First-principles data

Calculations on the Cl–Co pair (neutral atoms, isolated) (b = 0 trajectory on the lowest electronic state found, as a function of relative translational energy) with scalar-relativistic PBE0 (remark: not checked against measurements) yield a distance of closest approach at 1 eV of 1.558 angstrom, a distance of closest approach at 3 eV of 1.492 angstrom, a distance of closest approach at 10 eV of 1.343 angstrom, a distance of closest approach at 30 eV of 1.138 angstrom, a distance of closest approach at 100 eV of 0.884 angstrom and a distance of closest approach at 300 eV of 0.687 angstrom.

With r²SCAN+rVV10, we obtain for the short-circuited NiSi$_2$(001)/wz-AlN(0001)/NiSi$_2$(001) heterostructure with each electrode terminated by its Ni plane (film thickness 8 cation planes, fluorite NiSi$_2$ electrodes strained to the film, sharp interfaces, single domain) (remark: not checked against measurements; an electrode reconstructed) an out-of-plane polarization at the film center normalized to the bulk value of 98 %.

With HSE06 on r²SCAN geometries, we obtain for an O atom (bonded to 3 Ga and 1 Zn; to 3 Ga without the defect; 3.79 Å from the defect) at an O vacancy (charge 0; the missing O was bonded to 1 In, 2 Ga and 1 Zn; nearest metals In at 1.2 Å, Ga at 1.7 Å, Ga at 2.3 Å, Zn at 2.6 Å and In at 3.6 Å) in InGaZnO$_4$ quenched into the amorphous state at 270 K ps⁻¹ (remark: such values missed their lab check; a learned potential made the glass) a ¹⁷O quadrupolar coupling constant C_Q of -4.30 MHz.

Calculations on [CeCl2(H2O)6]²⁺(aq) (SAPR-8, S = 0) with ωB97M-V/SMD//B3LYP-D4 with no outer waters yield a HOMO energy level (E$_{HOMO}$) of -10.729 eV, an energy of the lowest unoccupied molecular orbital (which may be diffuse) of -2.825 eV, a solvation energy from a continuum solvent model of -1059.9 kJ mol⁻¹ and a dipole moment μ about the centre of mass of 24.78 D.

Calculations on MoO2Br2 adsorbed on Si(100)-(2×1), with one H on each dimer atom (1.18 nm² cell) with r²SCAN+rVV10 yield a minimum interatomic distance between Mo of the adsorbed molecule and H of the substrate surface of 2.63 angstrom.

With HSE06 hybrid DFT, we obtain for oxygen vacancy with incorporated nitrogen near the interface between amorphous Al$_2$O$_3$ and the amorphous In$_3$GaZn$_2$O$_8$ beneath it (distance from interface 2 into the amorphous Al$_2$O$_3$: 0.4 Å) (remark: one site in one model; includes a wider rearrangement of the stack; not checked against measurements) an energy gain on capture of a free N atom (positive if bound) without change of the charge state +1 of 4.03 eV and an energy gain on capture of a free N atom (positive if bound) without change of the charge state 0 of 4.21 eV.

With ωB97M-V//ωB97X-D3(BJ), we obtain for the gas-phase dissociation Mg(NMe2)(OH)⁺ → Mg(NMe2) + OH⁺ (remark: not checked against measurements; a structure keeps a stray imaginary mode) a reaction energy for dissociation at 0 K of 10.35 eV.

Calculations on an adatom of Au on free-standing monolayer antimonene (buckled honeycomb) with rev-vdW-DF2 (remark: depends on the cell's size; not checked against measurements) yield a binding energy of the free neutral atom to the sheet (positive if bound) of 2.00 eV.

With r²SCAN+rVV10//rev-vdW-DF2, we obtain for the reaction Rh(CH3C(O)CC(CH3)O)(acac)* → Rh(acac)* + CH3C(O)CC(CH3)O* on Al/Rh-terminated RhAl(110) (acac: acetylacetonate) (remark: the same calculation in rev-vdW-DF2 missed its lab check; the barrier may be too low, as DFT didn't follow the whole path) an activation energy from the adsorbed reactant of 0.51 eV.

Calculations on the etch step *Hf + *NH2 + HF(g) + NH3(g) → *Hf-F + NH3(g) + NH3(g) (HF turning NH2 into NH3, with NH3 as the proton's relay) on aminated monoclinic HfO$_2$(001) surface carrying 3.8 μ-NH$_2$ and 3.8 μ-OH groups per nm² (1.06 nm² slab cell) with r²SCAN+rVV10 (remark: the surface is metastable, as it has a lower form) yield a zero-point correction to the activation barrier from the adsorbed state of 0.01 eV, a ΔZPE‡ (separated reactants → TS) of 0.17 eV, a zero-point vibrational energy correction to the coadsorption energy of both reactants before reaction of 0.16 eV and a ZPVE correction to ΔE$_{rxn}$ (separated products relative to separated reactants) of 0.00 eV.

Calculations on PH$_2$* dissociation to PH* + H* at the (111) surface of rhodium with harmonic transition-state theory on optB88-vdW//rev-vdW-DF2 (remark: the same calculation in rev-vdW-DF2 missed its lab check on barriers; the saddle is mainly another motion than the bond's breaking) yield a log10 of the rate constant of the forward reaction in s⁻¹ at 200 °C of 11.8, a log10 of the rate constant of the forward reaction in s⁻¹ at 300 °C of 12.0, a log10 of the rate constant of the forward reaction in s⁻¹ at 400 °C of 12.1 and a log₁₀(k_−1/s⁻¹), reverse step, per site with θ = 1 for each reacting adsorbate, T = 300 °C of 6.6.

With r²SCAN+rVV10, we obtain for polar orthorhombic (Pca21) Hf0.5Zr0.5O2 ((001) film at -2% biaxial strain, one quasi-random Hf16Zr16O64 cell, single domain, axis 1 the long one and 3 along the polarization as counted from fluorite) (remark: not checked against measurements) a d$_{33}$,eff of a clamped film along the film normal of -2.13 pm/V.